Computed values

## clean MgO(100) surface, surface Mg atom (bonded to 5 O; 2.2 Å below the adsorbate-free surface's top heavy atom) beside the adsorbed product of the step SiMe3(NMe2) → SiMe3* + NMe2*, at a coverage of 0.71/nm²
HSE06 ΔSCF on r2SCAN+rVV10 geometries results
remark: its lab check passed, but had no case like this; the product may have lower forms
ΔBE(Mg 2p3/2) vs. the substrate peak: 0.45 eV

## clean RuAl(110) surface, Mg atom (bonded to 4 C, and to 2 Ru of the surface) of intact adsorbed MgCp2, at a coverage of 1.00/nm²
r2SCAN ΔSCF on r2SCAN+rVV10 geometries results
remark: not checked against measurements; partly dissociated, with a bond stretched by over 18%; at best metastable, as a reacted form is lower
core-level Mg 2p3/2 binding-energy shift (relative to Mg bonded to 10 C in gaseous MgCp2, after adding the adsorbate-free surface's work function): -1.67 eV
initial-state part of the Mg 2p3/2 shift (relative to Mg bonded to 10 C in gaseous MgCp2, after adding the adsorbate-free surface's work function): 0.88 eV
final-state (screening) part of the Mg 2p3/2 shift (relative to Mg bonded to 10 C in gaseous MgCp2, after adding the adsorbate-free surface's work function): -2.55 eV

## 0.5 ML O(3-fold hollow)/Mo(110)-(2×1), Mg atom (bonded to 6 C, and to 2 O of the surface) of intact adsorbed MgCp2, at a coverage of 0.89/nm²
r2SCAN ΔSCF on r2SCAN+rVV10 geometries results
remark: not checked against measurements; partly dissociated, with a bond stretched by over 18%
core-level Mg 2p3/2 binding-energy shift (relative to Mg bonded to 10 C in gaseous MgCp2, after adding the adsorbate-free surface's work function): -0.85 eV
initial-state part of the Mg 2p3/2 shift (relative to Mg bonded to 10 C in gaseous MgCp2, after adding the adsorbate-free surface's work function): 1.05 eV
final-state (screening) part of the Mg 2p3/2 shift (relative to Mg bonded to 10 C in gaseous MgCp2, after adding the adsorbate-free surface's work function): -1.90 eV

## bare Ru(0001) surface, Mg atom (bonded to 2 C, and to 4 Ru of the surface) of intact adsorbed MgCp2, at a coverage of 0.99/nm²
RPBE ΔSCF on r2SCAN+rVV10 geometries results
remark: not checked against measurements; partly dissociated, with a bond stretched by over 18%
core-level Mg 2p3/2 binding-energy shift (relative to Mg bonded to 10 C in gaseous MgCp2, after adding the adsorbate-free surface's work function): -1.92 eV

## amorphous Si3N4 with 4.3 NH2 and 4.3 NH per nm², Mg atom (bonded to 6 C, and to 2 N of the surface) of intact adsorbed MgCp2, coverage 0.86 per nm²
r2SCAN ΔSCF on r2SCAN+rVV10 geometries results
remark: not checked against measurements; one small patch, and a learned potential made the glass; the surface is metastable, as it has a lower form; partly dissociated, with a bond stretched by over 18%
core-level Mg 2p3/2 binding-energy shift (relative to Mg bonded to 10 C in gaseous MgCp2): -2.42 eV
initial-state part of the Mg 2p3/2 shift (relative to Mg bonded to 10 C in gaseous MgCp2): -1.35 eV
final-state (screening) part of the Mg 2p3/2 shift (relative to Mg bonded to 10 C in gaseous MgCp2): -1.07 eV

## amorphous InGaZnO4 with 6.9 OH per nm², Mg atom (in HMgO; bonded to O, and to 3 O of the surface) of the adsorbed product of the step O-Mg(C5H5)* + H2O → O-Mg(OH)* + CpH (earlier: MgCp2 binds at O-H and loses Cp as CpH), coverage 0.86 per nm²
PBEsol ΔSCF on r2SCAN+rVV10 geometries results
remark: not checked against measurements; one small patch, and a learned potential made the glass; the surface is metastable, as it has a lower form; the product may have lower forms
core-level Mg 2p3/2 binding-energy shift (relative to Mg bonded to 10 C in gaseous MgCp2): -1.05 eV